First-principles data

- La5YAu4Cd2 in I4mm, #107: r²SCAN+SOC density of states N(E) averaged over approximately E_F ± 0.4 eV 0.837 states/eV per atom